Calculated properties

Q: What does HSE06 hybrid DFT give for wurtzite AlN with Li on 12.5% of the cation sites and Hf on 25% of the cation sites (stress-free, one quasi-random Al30Hf12Li6N48 cell, single domain) (remark: the same calculation in r2SCAN+rVV10 missed its lab check)?
A: The piezoelectric charge coefficient (d33) is 43.0 pm/V, the piezoelectric charge coefficient (d31) is -14.4 pm/V, the piezoelectric charge coefficient (d15) is -1.6 pm/V and the d33,f piezo coefficient of a clamped thin film (c-axis direction) is 20.88 pm/V.

Q: What does DFT (PBEsol) give for Pb replacing Cu at the Σ5 [001](210) symmetrical tilt boundary of fcc Cu (Pb boundary coverage Γ = 1/(0.14 nm²), extension normal to the boundary at 0 K with the in-plane lattice clamped, bicrystal with 30 sites, least width 3.6 Å and 12 Å between adjacent boundaries) (remark: not checked against measurements; usually a few % past an instability)?
A: The ideal tensile strength (maximum normal stress) is 10.4 GPa.

Task: estimate the r2SCAN meta-GGA result for a Ga atom (bonded to 4 O at 1.81 to 1.89 Å) (the higher in coupling of 2 such) in Ga-Zn-O in the amorphous phase (Ga:Zn at. ratio 1:1) (defect-free, melt-quenched sample 1) (remark: such values missed their lab check; a learned potential made the glass).
Answer: quadrupole interaction constant C_Q of the ⁷¹Ga nucleus 18.9 MHz and quadrupole asymmetry parameter η 0.45

Task: estimate the r2SCAN meta-GGA result for the hcp Ru(0001) / C49 ZrSi2(001) junction (listed from the bottom up, matched at 17:4 surface cells, strained by up to 1.9%, each crystal's close-packed rows turned from the last one's by 11°) (remark: this method missed its lab check; an idealized interface).
Answer: work of adhesion of ZrSi2 on Ru 3.60 J m-2

Task: estimate the ωB97M-V//ωB97X-D3(BJ) result for the gas-phase dissociative ionization e⁻ + Ir(C2H4)(CO) → Ir(CO)⁺ + C2H4 + 2 e⁻ (remark: not checked against measurements).
Answer: thermochemical threshold at 0 K 10.08 eV

Q: What does scalar-relativistic PBE0 give for an isolated C⁰–Zn⁰ atom pair (collision: head-on, energy: CM frame, electronic state: lowest found) (remark: not checked against measurements)?
A: The apsis of the collision at 1 eV is 1.499 Å, the apsis of the collision at 3 eV is 1.392 Å, the apsis of the collision at 10 eV is 1.203 Å, the apsis of the collision at 30 eV is 0.980 Å, the apsis of the collision at 100 eV is 0.725 Å and the apsis of the collision at 300 eV is 0.535 Å.

Task: estimate the transition-state theory on rev-vdW-DF2//r²SCAN+rVV10 result for the reaction Ti(NMe2)4 → C8H23N4Ti* + H* (by C-H scission; Ti(NMe2)4 = tetrakis(dimethylamido)titanium) at a full inhibitor layer of (dimethylamino)trimethylsilane (bound by SiMe3(NMe2) → SiC5H14N* + ½ H2; 1.9 per nm²), less one molecule per cell, on clean Ru(0001) (1.57 nm² periodic slab, gas held at 10 Pa) (remark: not checked against measurements; an unconfirmed saddle; the inhibitors move aside, over an unknown barrier; with estimated vibrations).
Answer: log10(k_−1/s⁻¹) for the reverse step at 250 °C 4.1 and log10 of the reaction probability at 250 °C 0.0

Task: estimate the PBEsol on rescaled r²SCAN geometries result for a freestanding (001) thin film (t = 3.13 nm) of MoSi2 [I4/mmm, #139] (24 atomic layers, Si termination top and bottom, bulk-truncated d12(Si–Mo) = 1.29 Å) (remark: this method missed its lab check on elements' work functions).
Answer: work function Φ 4.50 eV

Q: What does r2SCAN meta-GGA give for As on Si's site next to a vacancy of O in alpha-quartz SiO2 [P3221] (net spin 0 μB at charge +1 and 1 μB at charge 0, in a metastable form at charge 0)?
A: The ΔQ (+1/0) is 9.37 amu^½ Å and the max. atomic displacement, +1/0 is 0.87 Å.

Task: estimate the DD-PBE0 result for O-site N in amorphous In-Ga mixed oxide ([In]:[Ga] = 1:5) (O site, originally CN = 3 with r(O–Ga) = 1.83, 1.95, 1.95 Å) (remark: a learned potential made the glass; not checked against measurements, and a related check on crystals missed; one site in one model).
Answer: energy of reaction of ½N2 with the oxygen vacancy of charge 0 to give a filled site of charge -1 (Fermi level at the bottom of the conduction band, negative if energetically favourable) -0.77 eV and energy of reaction of ½N2 with the oxygen vacancy of charge +2 to give a filled site of charge -1 (Fermi level at the bottom of the conduction band, negative if energetically favourable) -1.69 eV

Q: What does DD-r²SCAN give for Se_O in InGaZnO4 [P2/m, #10] (cation-ordered structure, O site coordinated by 2 Ga + 2 Zn (mean distance 2.03 Å), total magnetic moment 0 μB for q = +2 and 1 μB for q = +1) (remark: one charge is never the lowest (negative U))?
A: The ΔQ (+2/+1) is 11.24 amu^½ Å and the max. atomic displacement, +2/+1 is 0.79 Å.

Q: What does r²SCAN-D4//PBE0-D3(BJ) give for the gas-phase reaction SiH3F → SiH2F + H (remark: not checked against measurements)?
A: The ΔrH(298 K) is 374.3 kJ mol⁻¹.

Task: estimate the r2SCAN meta-GGA result for Nb at the Σ11 (332)[1-10] symmetric tilt grain boundary in bcc Mo (solute concentration at the boundary of 1 atom/0.93 nm²) (remark: only its sign was checked against measurements).
Answer: Rice-Wang change in work of separation per solute atom, solute left in its as-cleaved position (negative if embrittling) 0.14 eV and segregation-induced change in ideal work of fracture per unit area, solute staying at its as-cleaved site 0.02 J m-2

Task: estimate the r²SCAN+rVV10 result for an isolated slab with 6 metal-atom layers built from bulk P21/c Hf0.5Zr0.5O2 in the (001) orientation (Hf and Zr on alternating planes, each surface covered with 2 NH3 per 27 Å² cell) (remark: not checked against measurements).
Answer: surface excess stress parallel to the cell edge of length 5.11 Å (positive values indicate tension) -0.85 N/m, surface stress in the in-plane direction orthogonal to the 5.11 Å edge of the surface cell (positive values tensile) -0.98 N/m and abs. shear surface stress (along the 5.11 Å cell axis) 0.17 N/m

Task: estimate the scalar-relativistic r²SCAN result for an isolated Co⁰–Ru⁰ atom pair (energetically lowest electronic state obtained).
Answer: HOMO level at 0.7 Å separation -4.40 eV, HOMO level at 0.8 Å separation -4.48 eV, HOMO level at 0.9 Å separation -4.54 eV, HOMO level at 1 Å separation -3.64 eV, HOMO level at 1.1 Å separation -3.56 eV and HOMO level at 1.2 Å separation -3.45 eV

Q: What does ωB97M-V//ωB97X-D3(BJ) give for the gas-phase dissociation SnF4(NHMe2) → SnF4 + HNMe2 (remark: not checked against measurements)?
A: The BDE at 0 K is 1.45 eV.

Q: What does rev-vdW-DF2//r²SCAN+rVV10 give for the reaction GeCl4(g) → GeCl3* + Cl* (dissociative adsorption) at two neighbouring top atoms (bare Si and bare Si) on otherwise H-terminated Si(111) (1.15 nm² surface cell) (remark: not checked against measurements)?
A: The binding energy before reaction (negative if bound) is -0.43 eV and the E_rxn (product vs. separated reactants) is -3.33 eV.

Q: What does a collision-limit estimate on CCSD(T)//PBE0-D3(BJ) give for the gas-phase reaction SiH2F2 → SiHF2 + H (remark: not checked against measurements)?
A: The upper bound on log10(k∞/s⁻¹) at 200 °C is -27.6, the upper bound on log10(k∞/s⁻¹) at 300 °C is -19.8 and the upper bound on log10(k∞/s⁻¹) at 400 °C is -14.3.

Task: estimate the r²SCAN + Boltzmann transport with a constant mean free path result for Nb2B3 [Cmcm, #63] (r2SCAN-relaxed structure, c < a < b) (remark: this method missed its lab check; the bands' parts of the mean Hall coefficient nearly cancel, so unequal scattering could change even its sign).
Answer: 295 K ordinary Hall coeff. (low field, B along a, − for electrons, + for holes) -0.502 ×10⁻¹⁰ m³/C, ordinary Hall coefficient R0 at 295 K in a weak field parallel to b (negative for electron-like carriers) -0.111 ×10⁻¹⁰ m³/C, low-field ordinary RH (295 K, H ∥ c) -0.752 ×10⁻¹⁰ m³/C and orientationally averaged weak-field ordinary Hall coefficient at 295 K -0.455 ×10⁻¹⁰ m³/C

Task: estimate the HSE06 + Boltzmann transport with a constant mean free path result for tetragonal CaSi2 (r²SCAN geometry) (remark: not checked against measurements).
Answer: three-axis-averaged transverse orbital Δρ/ρ(0) at Bℓ = 100 T nm (ℓ the mean free path) 2.4 %, three-axis-averaged transverse orbital Δρ/ρ(0) at Bℓ = 1000 T nm (ℓ the mean free path) 48 %, three-axis-averaged longitudinal orbital magnetoresistance at Bλ = 100 T·nm 0.97 % and three-axis-averaged longitudinal orbital magnetoresistance at Bλ = 1000 T·nm 17 %

Task: estimate the r2SCAN meta-GGA result for an O atom (bonded to 3 Ga; 3.52 Å from the defect) at interstitial H (charge -1; as H on metal; nearest metals In at 2.0 Å, Ga at 2.1 Å, In at 2.2 Å, Ga at 2.6 Å and Ga at 3.0 Å) in amorphous In-Ga-Zn oxide (In:Ga:Zn = 2:2:1) (remark: such values missed their lab check; a learned potential made the glass; usually not the lowest form at this charge).
Answer: electric quadrupole coupling constant C_Q of the O-17 nucleus 5.30 MHz and quadrupole asymmetry parameter η 0.25

Task: estimate the rev-vdW-DF2 result for adsorbed TaF5 + adsorbed H → adsorbed TaF4 + adsorbed HF on Al-terminated Al3Ta(110) (remark: the saddle has no imaginary mode on a rigid slab).
Answer: Ta-F separation at the saddle point for the dissociating bond 2.29 Å, d(F–H) at the transition state for the incipient bond 1.04 Å, net Bader charge on the adsorbate in the activated complex -2.06 e and ΔZPE‡ (forward) 0.02 eV

Q: What does BEEF-vdW on rescaled rev-vdW-DF2 geometries give for substitutional P at a lattice site 4.6 Å below the stepped Ir(211) surface (remark: the same calculation in rev-vdW-DF2 missed its lab check on pure metals)?
A: The substitutional impurity formation energy (μ_P set by gaseous PH3 minus 3/2 H2, μ_Ir by bulk solid Ir) is 1.17 eV.

Task: estimate the r2SCAN meta-GGA result for B_i in rhombohedral BaTiO3 (remark: this charge state isn't settled).
Answer: shortest B–O bond length, q = +2 1.37 Å

Q: What does a collision-limit estimate on ωB97M-V//PBE0-D3(BJ) give for the gas-phase reaction LaCp2(NHtBu) → LaCp2 + NHtBu (remark: not checked against measurements)?
A: The upper bound on log10(k∞/s⁻¹) at 200 °C is -22.6, the upper bound on log10(k∞/s⁻¹) at 300 °C is -15.3 and the upper bound on log10(k∞/s⁻¹) at 400 °C is -10.1.

Task: estimate the HSE06-D3(BJ)//r²SCAN+rVV10 result for the reaction Mo(NtBu)2(NMe2)2 → Mo(NtBu)2(NMe2)* + NMe2* (Mo(NtBu)2(NMe2)2 = bis(tert-butylimido)bis(dimethylamido)molybdenum) on a-MoO3 with 4.1 OH/nm² (Mo native oxide model) (1.46 nm² supercell) (remark: r2SCAN+rVV10 missed its lab check on barriers; an electron probably moves on adsorption; from a constrained structure, not a true saddle; one patch of a glass that a learned potential made; the adsorbed molecule is an ion).
Answer: transition-state energy relative to the adsorbed state 1.08 eV

Task: estimate the r²SCAN+rVV10 result for an SnS-type monolayer of GeSe at the transition state of uniform polarization reversal (doped by two symmetric gates, carriers at 300 K, atoms held fixed) (remark: not checked against measurements).
Answer: electronic free energy relative to its polar form with 10×10¹³ holes per cm² 341.48 meV per 4-atom cell, electronic free energy relative to its polar form with 3×10¹³ holes per cm² 376.75 meV per 4-atom cell, electronic free energy relative to its polar form with 1×10¹³ holes per cm² 386.67 meV per 4-atom cell, electronic free energy relative to its polar form with no carriers 391.76 meV per 4-atom cell, electronic free energy relative to its polar form with 1×10¹³ electrons per cm² 374.46 meV per 4-atom cell and electronic free energy relative to its polar form with 3×10¹³ electrons per cm² 341.37 meV per 4-atom cell

Task: estimate the PBE0-D3(BJ) on r²SCAN+rVV10 geometries result for one N2 molecule in OSG (SiCOH) with one methyl group per three Si atoms (modeled as Si30C10O55H30) (single-cell bottleneck, center-to-nearest-atom distance 0.53 Å in the pristine glass, closest approach 2.46 Å between N and H) (remark: not checked against measurements; the glass is a bond-switching model).
Answer: activation energy of permeability (peak of the lowest-barrier path across the glass, gas-phase reference) 0.62 eV and diffusion barrier (highest point on the lowest-barrier path through the glass, relative to the lowest-energy site) 0.89 eV

Task: estimate the LAK + Landauer transport result for the Σ27 (115)[1-10] symmetric tilt grain boundary in fcc Al (remark: the same calculation in r2SCAN missed its lab check).
Answer: Sharvin-corrected specific resistance 0.298 fΩ m², 1 − T̄ (T̄ = mean electron transmission probability) 29.8 % and Landauer conductance per unit area 0.9994 ×10¹⁵ S/m²

Q: What does optB88-vdW//rev-vdW-DF2 give for Al(acac)I2 adsorbed on Al-terminated θ-CuAl2(001) (acac: acetylacetonate) (remark: the same calculation in rev-vdW-DF2 missed its lab check on binding energies; an adsorbate has partly split)?
A: The ΔG of adsorption at 200 °C and a pressure of 10 Pa, harmonic adsorbate model is -0.91 eV, the ΔG of adsorption at 300 °C and a pressure of 10 Pa, harmonic adsorbate model is -0.58 eV and the ΔG of adsorption at 400 °C and a pressure of 10 Pa, harmonic adsorbate model is -0.26 eV.

Q: What does r2SCAN meta-GGA give for (11-20) cleavage of AlN [P63mc, #186] (hexagonal wurtzite, split between atomic layers originally 1.55 Å apart, Al and N in both surface layers) (remark: on a k-mesh that may miss the band edges)?
A: The calculated band gap at large rigid separation is 2.61 eV.

Q: What does transition-state theory on r²SCAN+rVV10 give for the reaction MoCl5 → MoCl4* + Cl* at a full inhibitor layer of benzotriazole (bound by benzotriazole → C6H5N3*; 2.0 per nm²) on clean W(110) (1.48 nm² periodic slab, gas held at 10 Pa) (remark: not checked against measurements; an unconfirmed saddle; the inhibitors move aside, over an unknown barrier; with estimated vibrations)?
A: The common logarithm of the net per-site reaction rate in s⁻¹ at 250 °C, competition from other reactions ignored is 4.1, the common logarithm of the net per-site reaction rate in s⁻¹ at 400 °C, competition from other reactions ignored is 4.1 and the common logarithm of the net per-site reaction rate in s⁻¹ at 550 °C, competition from other reactions ignored is 4.0.